r²SCAN gives an O vacancy near the amorphous-Al2O3/bixbyite-In2O3(001) interface (4.7 Å into the bixbyite In2O3 from interface 1, total charge +2, reaction: H in the O vacancy + H on a nearby anion → the vacancy + H2) (remark: one path at one site in one model; the H2 is bound to the site; the end is hardly a minimum; only H's modes are counted, with one too many at the saddle; not checked against measurements) a zero-point energy contribution to the forward reaction barrier for hydrogen (¹H) of -0.093 eV, a zero-point energy of the transition state minus that of the reactant state, with deuterium of -0.066 eV, a ZPE(transition state) − ZPE(final state) for hydrogen of -0.047 eV, a change in reverse barrier height due to zero-point energy, D case of -0.033 eV, a ZPE(final state) − ZPE(initial state), H isotope of -0.045 eV and a ΔZPE of reaction for D of -0.032 eV.
r2SCAN+rVV10 predicts that N-doped Pca2₁ HfO2 with N substituting on 3.12% of the anion sublattice and compensating O vacancies on 1.56% of O sites (film orientation: (111), biaxial strain: 0%, cell: Hf32O61N2) has a calculated density of 10.477 g/cm3 and an effective polar phonon frequency of 312 1/cm.
HSE06 predicts that the complex formed by fluorine on the oxygen site and nitrogen on the oxygen site in monoclinic gallium sesquioxide (charge +1, spin 1/2, on the O site with 3 Ga at a mean 1.91 Å and the O site with 3 Ga at a mean 1.87 Å, about C1 symmetry, nucleus: O with 3 Ga at 1.84 to 1.97 Å, 2.69 Å from the atom with the most spin) has a ¹⁷O A-tensor eigenvalue of smallest magnitude of -10.8 MHz, a principal component of A(¹⁷O) with the second-largest magnitude of -10.8 MHz, a largest-magnitude principal value of the ¹⁷O hyperfine tensor of -37.6 MHz and a core-polarisation term of the isotropic ¹⁷O HFCC of 7.27 MHz.
ωB97M-V//ωB97X-D3(BJ) predicts that the gas-phase dissociative electron attachment e⁻ + AlMe(NEtMe) → Al(NEtMe) + CH3⁻ (remark: not checked against measurements) has a minimum energy thermochemically required for the reaction at 0 K of 1.48 eV.
PBE0-D3(BJ)//ωB97X-D3(BJ) predicts that the gas-phase dissociative ionization e⁻ + Si(OH)(OtBu)3 → Si(OtBu)3 + OH⁺ + 2 e⁻ (remark: not checked against measurements) has a minimum energy thermochemically required for the reaction at 0 K of 18.60 eV.
HSE06-D3//r2SCAN+rVV10 gives MeCHO adsorbed on α-cristobalite SiO2(101) with 4.9 single silanols per nm² (coverage 0.61 per nm², reacted: C2H5O2 (with OH from the surface, on Si)) (remark: the same calculation in r2SCAN+rVV10 missed its lab check; other products may be lower) a reactive adsorption energy E_ads vs. gas-phase adsorbate (more negative = stronger binding) of -0.95 eV.
PBE0-D3(BJ)//ωB97X-D3(BJ) gives the gas-phase dissociative ionization e⁻ + RhCp(CO)(NCMe) → RhCp(CO) + MeCN⁺ + 2 e⁻ (NCMe: acetonitrile) (remark: not checked against measurements; a ground state's spin is unsure) a minimum energy thermochemically required for the reaction at 0 K of 13.19 eV.
transition-state theory on rev-vdW-DF2//r2SCAN+rVV10 (no better than guessing on published processes) gives the initial uptake of (2,4-dimethylpentadienyl)(ethylcyclopentadienyl)ruthenium after the inhibitor aniline (100 Pa; a layer with a one-molecule gap in each cell wherever it stays) on bare Ru(0001) versus methylated amorphous SiO2 (a model of SiOCH), with 2.8 Si-CH3 and 1.4 OH per nm² (precursor at 10 Pa) (remark: this method missed its lab check on sticking probabilities; first steps on ideal surfaces, not a film's selectivity; one patch of a glass that a learned potential made; the limits are for a further step that takes 1 s or no time; the slab may have a lower form; this approach missed its lab check on selectivity; uptake on Ru(0001) may be too high; uptake on SiOCH is rough) a lower limit of the common logarithm of the Ru(0001)-to-SiOCH uptake-rate ratio at 150 °C of 11.8 and an upper bound on log10 of the uptake-rate ratio, Ru(0001) to SiOCH, at 150 °C of 13.3.
PBEsol on rescaled r2SCAN geometries predicts that a pair of substitutional aluminum (replacing copper) and interstitial oxygen atoms in copper (Cu) [Fm-3m] (108-atom host supercell, defects separated by 1.77 Å, no host atom adjacent to both, 5 copper atoms next to the oxygen) (remark: not checked against measurements) has an E_bind (> 0 attractive, < 0 repulsive) of 0.648 eV.
r2SCAN + Landauer transport predicts that a twin boundary on the (103) plane of MnP-type NiSi (remark: this method missed its lab check on pure metals' clean boundaries; a lower structure may exist) has a RA of 2.22 fΩ m², a mean reflection coefficient for electrons of 55.4 % and an area-normalized Landauer conductance of 0.2500 ×10¹⁵ S/m².
rev-vdW-DF2 predicts that an ordered monolayer of the thiol C11H24S (R-SH → RS* + H*, R = undecyl, H* on a surface anion) on pristine α-Al2O3(0001) (packing density 3.41 molecules/nm², 2 per supercell) (remark: not checked against measurements) has a monolayer formation energy per molecule from the uncoated substrate and the vapor (negative values favorable) of -2.23 eV and a SAM formation energy per area vs the unfunctionalized surface and gas-phase precursor (favorable when negative) of -7.6 eV/nm².
PBE0-D3(BJ)//ωB97X-D3(BJ) predicts that the entrance-channel complex of the gas-phase MoO2I2 + AlCl3 → MoO2ClI + AlCl2I exchange reaction (calculated as a singlet) (remark: not checked against measurements) has a 298 K enthalpy referenced to the isolated reactants of -100.2 kJ/mol.
r2SCAN+rVV10 gives the reaction O-H* + SiCl4 → O-SiCl3* + HCl (first ligand exchange) on InGaZnO4 (amorphous, OH coverage 6.9 nm⁻²) (1.16 nm² surface cell) (remark: one patch of a glass that a learned potential made) a calculated thin-slab band gap with surface states for the starting surface of 1.87 eV, a calculated thin-slab band gap including surface states at the transition state of 1.78 eV and a calculated energy gap of the reacted thin slab including surface states once any gaseous product has left of 1.81 eV.
harmonic transition-state theory on rev-vdW-DF2 gives the reaction CH2CCCHCHC* → CHCCCHCHC* + H* on Al/Ir-terminated IrAl(110) (remark: this method missed its lab check on barriers) a log10 of the forward rate constant in s⁻¹ at 200 °C of 1.7, a log10 of the forward rate constant in s⁻¹ at 300 °C of 3.7, a log10 of the forward rate constant in s⁻¹ at 400 °C of 5.2 and a log10 of the reverse rate constant in s⁻¹ at 300 °C, per site at unit coverages of 3.5.
harmonic transition-state theory on RPBE//rev-vdW-DF2 predicts that the carbon-depositing step CH3C(C)C* → CH3CC* + C* on the (111) face of iridium has a log10 of the forward rate constant in s⁻¹ at 200 °C of 2.3, a log10 of the forward rate constant in s⁻¹ at 300 °C of 4.3, a log10 of the forward rate constant in s⁻¹ at 400 °C of 5.7 and a log10 of the reverse rate constant in s⁻¹ at 300 °C, per site at unit coverages of 4.3.
HSE06 on r2SCAN geometries gives an In atom (bonded to 6 O at 2.12 to 2.34 Å) in a-In-Ga-O (cation ratio In:Ga = 3:1) (defect-free, melt-quenched sample 4) (remark: such values missed their lab check, which had only other elements; a learned potential made the glass) a C_Q (e²qQ/h) of ¹¹⁵In of 186 MHz.
r2SCAN+rVV10 gives the reaction MoO2Cl2 → MoO2Cl* + Cl* on a-HfO2 with an OH site density of 6.7 sites/nm² (1.19 nm² surface unit cell) (remark: this method missed its lab check on barriers; a higher saddle may lie on the way; one patch of a glass that a learned potential made; other bonds change too; the saddle may be that of another motion) an activation barrier relative to the adsorbed state of 0.19 eV and a transition-state energy relative to the separated reactants of -1.74 eV.
rev-vdW-DF2 gives the reaction Mo((CH3)3CN)2(N(CH3)2)2* + O* → Mo(CH3C(CH2)(CH3)N)((CH3)3CN)(N(CH3)2)2* + OH* on Mo(110) a TS C···H distance (bond cleavage) of 1.46 Å, a r(H···O) of the newly forming bond in the transition structure of 1.22 Å, a magnitude of the imaginary frequency at the transition state in the rigid-slab approximation of 1306 1/cm, a Q_ads^TS (Bader, net) of -2.37 e and a zero-point vibrational energy correction to the forward reaction barrier of -0.17 eV.
r2SCAN+rVV10 on rescaled rev-vdW-DF2 geometries gives Mn-substituted W(110) (one host atom replaced in the top layer) (remark: the same calculation in rev-vdW-DF2 missed its lab check on pure metals) a substitutional formation energy referenced to a free Mn atom and solid W of -3.55 eV and a segregation energy relative to the equivalent site 4.4 Å below the surface (negative if this site is favored) of -0.68 eV.
r2SCAN with semicore states gives an O atom (bonded to 1 Ga and 2 Zn at 1.83 to 2.00 Å) in amorphous In-Ga-Zn oxide (In:Ga:Zn = 1:2:1) (defect-free, quenched sample 4) (remark: such values missed their lab check; a learned potential made the glass) a ¹⁷O quadrupole coupling C_Q (eQV_zz/h) of 4.04 MHz.
ωB97M-V//ωB97X-D3(BJ) predicts that gaseous CoCp(CO)2 (name: dicarbonyl(cyclopentadienyl)cobalt) has a Co 3d character of the orbital vacated on vertical ionization of 59 %, a C 2p character of the orbital vacated on vertical ionization of 28 %, an O 2p character of the orbital vacated on vertical ionization of 10 % and a root-mean-square radius of the orbital emptied on vertical ionisation of 1.5 Å.
PBEsol gives the silicon–vacancy pair moving on the niobium sublattice in body-centered cubic columbium (path: the lowest for long-range travel) (remark: an unconfirmed saddle) a barrier height for migration of 0.83 eV.
transition-state theory on HSE06-D3(BJ)//r2SCAN+rVV10 gives the reaction O-[C5H13O2Si]* + MoO2Cl2 → O-MoOCl2(O[C5H13O2Si])* at a full inhibitor layer of trimethoxy(propyl)silane (bound by Si(nPr)(OMe)3 + H* → SiC5H13O2* + CH4O; 2.0 per nm²), less one molecule per cell, on amorphous TiO2 with 4.1 OH per nm² (1.46 nm² cell, gas at 10 Pa) (remark: not checked against measurements; from a constrained structure, not a true saddle; one patch of a glass that a learned potential made; with estimated vibrations) a log10[k(400 °C)/s⁻¹] for the adsorbed precursor state reacting of 3.9.
r2SCAN on r2SCAN+rVV10 geometries predicts that a C atom (in C2H5S; bonded to 2 H, C and S) of reacted EtSH (split into C2H5S (on Ga) and H (on N)) on clean GaN(10-10) surface (adsorption density 1.01 nm⁻²) (remark: other products may be lower) has a ground-state q_Bader(C) of -0.06 e, a Q_Bader of C (final state, incl. core-hole charge) of -1.07 e and a Bader electrons gained by the adsorbate upon core-hole creation (overestimates the charge transfer) of 0.21.
LDA gives an antiparallel bilayer of MoSi2N4 in AbBcBbA CbBaBbC stacking (stacking sequence read from the bottom up, capital letters denote anions) (remark: not checked against measurements) an absolute VBM position (referenced to the vacuum above) of -5.523 eV and an E_CBM − E_vac (top side) of -3.813 eV.
B2GP-PLYP-D3(BJ)//ωB97X-D3(BJ) predicts that the gas-phase ion-pair formation e⁻ + Pd(hfac)2 → Pd(hfac)⁺ + hfac⁻ + e⁻ (hfac: hexafluoroacetylacetonato) (remark: not checked against measurements) has a minimum energy thermochemically required for the reaction at 0 K of 8.33 eV.
r2SCAN+rVV10 gives one In atom on a free-standing 1H-MoTe2 sheet with an O impurity on one Te site of the upper surface (at the saddle point for penetration through the sheet) a vertical displacement from the sheet midplane, upward positive of -2.40 Å, a Bader effective charge of In, positive for electron loss of 0.51 e, a Hirshfeld moment on In of 0.03 Bohr magnetons, a total magnetic moment of 1 Bohr magnetons, a minimum In–Te distance of 2.64 Å and a minimum In–Mo distance of 2.97 Å.
HSE06 gives an O atom (bonded to 2 Si at 1.63 Å with an angle of 151°; 3.5 Å from the defect's centre; 0.1 Å into the amorphous SiO2 from the interface) at a Si dangling bond (backed by three Si, a centre of the Pb family) (charge +1; 1.5 Å into the Si from the interface) in a stack of SiO2 on Si(110) (model 2) (remark: one small model of the interface) a net charge on O from ground-state IAO population analysis of -0.90 e.
RPBE on r2SCAN geometries predicts that one impact of a neutral 15 eV Ar atom on bare Ru(0001) (incident along the normal, aimed at a point 0.1 Å from the highest Ru atom, on a line that passes 0.10 Å from Ru at the top and 1.48 Å from Ru 2.0 Å below the top, slab at 0 K, at the moment of the greatest force on the projectile) (remark: not checked against measurements; one trajectory, not a mean) has an E_pot relative to the resting slab plus the isolated projectile of 12.18 eV.
r2SCAN+rVV10 gives the reaction Si-O + HCl → Si-Cl + H-O of one molecule with one Si-O bond in Si27C18O45H54 model of organosilicate glass (SiCOH) with a methyl-to-silicon ratio of 2:3 (at one 1.64 Å bond picked for a low product, with the attacked Si bonded to 3 O and 1 C, and the leaving O to 2 Si at an angle of 140° to the bond, with the molecule beside it, before it reacts) (remark: the glass is a bond-switching model) a distance between the attacked Si and the leaving O of 1.63 Å, a Si–Cl distance (attacked atom to the molecule's Cl) of 3.91 Å, a Cl(molecule)–H(transferred) distance of 1.30 Å and a distance of the transferred hydrogen atom from the leaving oxygen atom of 4.41 Å.
harmonic transition-state theory on RPBE//rev-vdW-DF2 gives the reaction SiF3N(CH3)2* → SiF2N(CH3)2* + F* on Si-terminated TaSi2(10-12) (remark: DFT didn't follow the whole path; the reactant is unbound in this method, so this means little) a log10 of the forward rate constant in s⁻¹ at 200 °C of 1.3, a log10 of the forward rate constant in s⁻¹ at 300 °C of 3.1 and a log10 of the forward rate constant in s⁻¹ at 400 °C of 4.3.
r2SCAN-D4/SMD//B3LYP-D4 with no outer waters predicts that the aqueous conversion of [Ru(C7H4O3)(H2O)4]⁺ (octahedral, doublet, ligand bound by 1 carboxyl O and 1 phenolic O) to [Ru(C7H5O3)(OH)(H2O)3]⁺ (octahedral, doublet, ligand bound by 1 carboxyl O and 1 phenolic O, protonated at carboxyl O) (balanced by liquid water; ligand, in any protonation state: salicylate) (remark: not checked against measurements) has a standard Gibbs energy change at 25 °C of 2.1 kJ/mol.